Simulation summary

crystal; system; method; remark; result
NiCl2 adsorbed on Ni-terminated δ-Ni2Si(100) (axes b < a < c) precovered with 22.9 Ni per nm²; 1.05 nm² cell; rev-vdW-DF2; "a bond is so stretched that an adsorbate may be little more than its pieces; an adsorbed state may be short-lived; it may split as it lands"; "shortest bond from adsorbate Ni to surface Ni 2.38 Å; shortest interfacial Cl–Ni bond, adsorbate Cl to surface Ni 2.21 Å; r(Ni–Cl) within the adsorbate 2.58 Å"
Ni(iPr-amd)2 adsorbed on Al/Ni-terminated NiAl(110) precovered with 3.0 C2H5 per nm²; 1.64 nm² cell, iPr-amd: N,N'-diisopropylacetamidinate; rev-vdW-DF2; -; "shortest bond from adsorbate Ni to surface Ni 2.66 Å; shortest interfacial Ni–Al bond, adsorbate Ni to surface Al 2.66 Å; shortest interfacial N–Al bond, adsorbate N to surface Al 1.98 Å; largest C-C bond length inside the adsorbate 1.54 Å; longest Ni–N bond in the adsorbed species 2.27 Å; longest C–N bond in the adsorbed species 1.51 Å"